First-principles data

| Compound | Space group | System | Method | Remark | Result |
|---|---|---|---|---|---|
| Zr₃Zn₃N | Fd3̄m | substitutional Cd on the Zr site (Cd_{Zr}), substitution level 1/12 | DFT (LDA) | doubtful: it includes the strain energy of another functional's geometry | energy of substitution 2.29 eV |
| CaLa₄N₄ | I4/m | (101) surface, 8.9 Å thick film | r²SCAN+SOC | - | density of electronic states g(E) within roughly 0.2 eV on either side of the Fermi level 0.621 states/eV per atom |
| Sr2NiSi3 | Pmm2 | Co substituting for Ni, 1 in 4 | r²SCAN+rVV10 | - | density of electronic states g(E) within roughly 0.4 eV on either side of the Fermi level 0.415 states/eV per atom |
| MgPb₂SSe₂ | P3m1 | (112̄0) surface, 10.2 Å thick film | sX-LDA | - | theoretical E_g (direct) 1.775 eV |
| Hf₃FePt₁₂ | P4/mmm | - | DFT-PBEsol | - | density of electronic states g(E) within roughly 0.4 eV on either side of the Fermi level 0.504 states/eV per atom; spin polarization near the Fermi level -29.24 %; largest local magnetic moment (spin contribution) 3.472 Bohr magnetons |
| RuNi₆Cu | P4/mmm | neutral vacant Ru site (Va_{Ru}), supercell size: 32 atoms | vdW-DF2 | - | density of electronic states g(E) within roughly 0.4 eV on either side of the Fermi level 1.502 states/eV per atom; spin polarization near the Fermi level -15.56 %; total spin magnetic moment of the cell 7.402 Bohr magnetons; largest local magnetic moment (spin contribution) 0.384 Bohr magnetons |
| Na₃Sr₂CaSb₂Bi | Amm2 | neutral vacant Na site (Va_{Na}) (site 2 of 2), supercell size: 36 atoms | DFT-r2SCAN | - | theoretical widest gap in the density of states around E_F 1.144 eV; theoretical energy separation between the highest filled and lowest empty states 0.000 eV |
| stillwellite-type BaBPO₅ | - | substitutional N on the O site (N_{O}) (next to 1 B and 1 P), substitution level 1/15 | DFT-r2SCAN | - | theoretical widest gap in the density of states around E_F 4.831 eV; theoretical energy separation between the highest filled and lowest empty states 1.569 eV |
| ordered Sn₀.₇₅Si₀.₂₅O₂ | Immm | neutral vacant Sn site (Va_{Sn}) (site 1 of 2), relative to the pure elements, supercell of 36 atoms | DFT-PBEsol | - | formation energy E_f 11.35 eV |
| V5Au | Cmmm | Ag substituting for Au, 1 in 4 | DFT-PBEsol | - | energy of substitution 1.12 eV |
| montebrasite (LiHAlPO₅) | - | substitutional Ge on the P site (Ge_{P}), substitution level 1/4 | DFT-r2SCAN | - | total spin magnetic moment of the cell 1 Bohr magnetons; largest local magnetic moment (spin contribution) 0.384 Bohr magnetons |
| Sc₂Hf₃N₄ | P3̄m1 | substitutional Pb on the Hf site (Pb_{Hf}) (3-fold site), substitution level 1/12 | BEEF-vdW | - | density of electronic states g(E) within roughly 0.4 eV on either side of the Fermi level 0.296 states/eV per atom |
| CuNiO2 | I4122 | - | rev-vdW-DF2 | - | density of electronic states g(E) within roughly 0.4 eV on either side of the Fermi level 0.563 states/eV per atom |
| Pt₅Cu₄ | P1 | substitutional Au on the Cu site (Au_{Cu}) (site 1 of 4), substitution level 1/16 | DFT-HSE06 | - | density of electronic states g(E) within roughly 0.4 eV on either side of the Fermi level 0.537 states/eV per atom |
| Ni5Al | Pmmn | (010) surface, 11.1 Å film | DFT (LDA) | doubtful: it includes the strain energy of another functional's geometry | E_surf 3.37 J/m2 |
| Sr3CaS4 | P4/mmm | P substituting for S (next to 6 Sr), 1 in 16 | rev-vdW-DF2 | - | total spin magnetic moment of the cell 1.001 Bohr magnetons; largest local magnetic moment (spin contribution) 0.291 Bohr magnetons |
| Pb₃CdSeTe₃ | Pmmm | neutral vacant Pb site (Va_{Pb}) (site 2 of 2), relative to the pure elements, supercell of 32 atoms | DFT (LDA) | doubtful: it includes the strain energy of another functional's geometry | formation energy E_f 2.22 eV |
| NbPtAu | Cmcm | (001) surface, 6.9 Å film | MS1 | - | density of electronic states g(E) within roughly 0.2 eV on either side of the Fermi level 1.189 states/eV per atom |
| ZrVN₂ | P4/mmm | - | DFT-r2SCAN | - | volumetric mass density 6.455 g/cm3; average nearest-neighbour interatomic distance 2.219 Å; mean Zr–neighbor distance (6 nearest neighbors) 2.220 Å; mean V–neighbor distance (6 nearest neighbors) 2.220 Å |
| LaGaAl3 | I4mm | neutral Al vacancy (4-fold site), 45-atom cell | DFT-PBEsol | - | density of electronic states g(E) within roughly 0.4 eV on either side of the Fermi level 0.462 states/eV per atom |
| In4AlPSb4 | Imm2 | (100) surface, 8.9 Å film | HISS | - | theoretical energy band gap 1.60 eV |
| Pu₂Rh₂In | P4/mbm | (100) surface, 7.4 Å thick film | DFT-PBEsol | - | density of electronic states g(E) within roughly 0.2 eV on either side of the Fermi level 3.025 states/eV per atom; spin polarization near the Fermi level 81.84 %; largest local magnetic moment (spin contribution) 4.881 Bohr magnetons |
| KO | Cmce | (110) surface, 7.2 Å thick film | HISS | - | theoretical E_g (direct) 3.117 eV |
| SrCu₂Sn | P6₃/mmc | - | DFT-HSE06 | - | density of electronic states g(E) within roughly 0.2 eV on either side of the Fermi level 0.271 states/eV per atom |